Formula; Symmetry; Case; Method; Surface energy γ [J/m2]
Ni3GeTe2(0001) surface; P63/mmc; no spin; r²SCAN+rVV10; 0.2